We ran B1WC on zinc cadmium selenide (ZnCdSe$_{2}$) (space group Pmn2$_{1}$) and found that its median energy of the optical transitions is 5.814 eV.
We ran AK13 on copper zinc germanium selenide (space group Fmm2) and found that its median energy of the optical transitions is 3.908 eV.
We ran B1WC on Al$_{2}$Ga$_{4}$AsP$_{5}$ (space group P1) and found that its median energy of the optical transitions is 5.376 eV.
We ran mBJ on Bi$_{2}$OS$_{2}$ (space group Cmc2$_{1}$) and found that its median energy of the optical transitions is 4.428 eV.
We ran GGA-PBEsol on Sn$_{2}$TeSeO$_{10}$ (space group C2) and found that its median energy of the optical transitions is 7.163 eV and its energy of mixing from SnSeO5 and SnTeO5 in the C2/c structure is 6.734 meV/atom.
When InGaAlAsSb$_{2}$ (space group P1) is calculated with TASK, the median energy of the optical transitions is 4.320 eV.
When potassium lithium titanium selenide (K$_{2}$Li$_{2}$TiSe$_{4}$) (space group C222) is calculated with r²SCANh, the median energy of the optical transitions is 6.475 eV.
We ran HSE on SnSiC$_{4}$N$_{8}$ (space group P$\bar{4}$3m) and found that its median energy of the optical transitions is 8.301 eV.
We ran PBE0 on Mg2Zn4Se4TeS (space group Cm) and found that its median energy of the optical transitions is 7.212 eV.
We ran DFT-LDA on Mg$_{4}$Te$_{3}$Se (space group Pm$\bar{3}$m) and found that its median energy of the optical transitions is 4.347 eV.
We ran r²SCAN on lanthanum silver oxide (La$_{3}$AgO$_{6}$) (space group P2/m) and found that its median energy of the optical transitions is 6.894 eV.
We ran HSE12s on Ag$_{4}$Hg$_{2}$SiGeS$_{8}$ (space group Pm) and found that its median energy of the optical transitions is 6.504 eV.
We ran LAK on Sc$_{2}$SiGeO$_{7}$ (space group Imma) and found that its median energy of the optical transitions is 9.477 eV.
When scandium arsenate (space group P2$_{1}$/c) is calculated with M06-HF, the median energy of the optical transitions is 19.27 eV.
We ran MS-B86bl on Na$_{6}$S$_{2}$O$_{9}$ (space group I4/mmm) (remark: doubtful: the cell isn't fully relaxed) and found that its median energy of the optical transitions is 11.86 eV.
When LaAgS$_{2}$O$_{8}$ (space group P$\bar{3}$m1) is calculated with ωB97X (remark: doubtful: the result may have an error that comes from the set-up or the analysis), the median energy of the optical transitions is 20.37 eV.
We ran HSE on CoAsP (space group P2$_{1}$/c) and found that its median energy of the optical transitions is 3.935 eV.
When RhAsP (space group P21/c) is calculated with r²SCAN0, the median energy of the optical transitions is 4.613 eV.
We ran HSE on Rh$_{4}$Bi$_{3}$PS$_{4}$ (space group R3) and found that its median energy of the optical transitions is 3.320 eV and its energy of mixing from RhBiS and RhPS in the P213 structure is 76.90 meV/atom.
We ran OFR2 on pyrochlore Sc2Si2O7 (space group Fd-3m) and found that its median energy of the optical transitions is 9.069 eV.
When a neutral O vacancy (4-fold site) in strontium bismuth niobium oxide (Sr$_{2}$BiNbO$_{6}$) (space group R3) (periodic cell with 30 atoms) is calculated with GGA-PBEsol, the median energy of the optical transitions is 5.335 eV.
When Ba$_{3}$AsPS$_{8}$ (space group P3m1) is calculated with PBE0-1/3, the median energy of the optical transitions is 8.967 eV.
We ran HSE on Cu2HgGeTeS3 (space group Cm) and found that its median energy of the optical transitions is 4.430 eV.
When sodium thiophosphate (space group Pmn2$_{1}$) is calculated with N12, the median energy of the optical transitions is 7.486 eV.